Calculations on HfO2:Al,Nb (3.12 and 3.12 cat%, respectively) in the monoclinic P21/c phase (σ = 0, single SQS configuration, Hf30AlNbO64) with HSE06 (remark: not checked against measurements) yield a mean optical permittivity of 4.29.
Calculations on Cd-doped polar orthorhombic HfO2 (Pca2₁) with Cd on 3.12% of cation sites and charge-compensating vacancies on 1.56% of O sites (σ = 0, single SQS configuration, Hf31CdO63) with PBEsol (remark: not checked against measurements) yield a mean optical permittivity of 5.12.
With HSE06, we obtain for polar orthorhombic (Pca21) ZrO2 with Al on 3.12% of the cation sites and F on 1.56% of the anion sites (σ = 0, single SQS configuration, Zr31AlO63F) (remark: not checked against measurements) a mean optical permittivity of 4.61.
Calculations on charge-compensated Ca-doped tetragonal HfO2 (P42/nmc) with Ca on 6.25% of cation sites and vacancies on 3.12% of O sites (in-plane cell vectors of the polar phase's (001) plane scaled by 0% biaxial strain, own orientation of lowest energy, one special quasi-random Hf30Ca2O62 cell) with r²SCAN (remark: not checked against measurements; the tetragonal cell is distorted, and is tetragonal only on average) yield a mean optical permittivity of 4.59.
With PBEsol, we obtain for Ba/Nb co-substituted Pca2₁ HfO2 (Ba on 3.12% of cation sites, Nb on 6.25% of cation sites) (σ = 0, single SQS configuration, Hf29Nb2BaO64) (remark: not checked against measurements) a mean optical permittivity of 5.27.
With r²SCAN, we obtain for polar orthorhombic (space group No. 29) HfO2 co-substituted with Al (12.5% of cation sites) and Si (6.25% of cation sites) plus compensating O-site vacancies (3.12% of O sites) (σ = 0, single SQS configuration, Hf26Al4Si2O62) (remark: not checked against measurements) a mean optical permittivity of 4.37.
With r²SCAN, we obtain for Hf0.5Zr0.5O2:Lu,Nb (12.5 and 12.5 cat%, respectively) in the monoclinic P21/c phase (σ = 0, single SQS configuration, Hf12Zr12Lu4Nb4O64) (remark: not checked against measurements) a mean optical permittivity of 4.84.
Calculations on polar orthorhombic (Pca21) HfO2 with Y on 18.8% of the cation sites and compensating vacancies on 4.69% of the O sites (stress-free, one quasi-random Hf26Y6O61 cell) with r²SCAN (remark: not checked against measurements; the polar phase is strongly distorted) yield a mean optical permittivity of 4.51.
Calculations on Hf0.5Zr0.5O2:Sc,Ta (12.5 and 12.5 cat%, respectively) in the monoclinic P21/c phase (σ = 0, single SQS configuration, Hf12Zr12Sc4Ta4O64) with HSE06 (remark: not checked against measurements) yield a mean optical permittivity of 4.45.
Calculations on Sn-doped monoclinic HfO2 (P21/c) with 25% of cation sites substituted (σ = 0, single SQS configuration, Hf24Sn8O64) with PBEsol (remark: not checked against measurements) yield a mean optical permittivity of 4.94.
Calculations on ZrO2:Al,Ta (12.5 and 12.5 cat%, respectively) in the monoclinic P21/c phase (σ = 0, single SQS configuration, Zr24Al4Ta4O64) with HSE06 (remark: not checked against measurements) yield a mean optical permittivity of 4.46.
Calculations on monoclinic HfO2 (P21/c) (coherent with the (101) plane of the polar phase at -1% biaxial strain, in its own most stable orientation) with r2SCAN+rVV10 (remark: not checked against measurements; the monoclinic phase is strongly distorted) yield a mean optical permittivity of 4.54.